DFT results

We ran r²SCAN on polar orthorhombic (Pca21) Hf0.25Zr0.75O2 with Ga on 6.25% of the cation sites and compensating vacancies on 1.56% of the O sites (stress-free, one quasi-random Zr23Hf7Ga2O63 cell) (remark: not checked against measurements) and found that its unit-cell dimension a is 5.273 Å, its b is 5.051 Å and its lattice constant c is 5.084 Å.